Simulation summary

gaseous InMe3(OH2) (name: aquatrimethylindium) was studied in ωB97X-D3(BJ), where its widest angle at indium between In–C and In–O bonds equals 99 deg.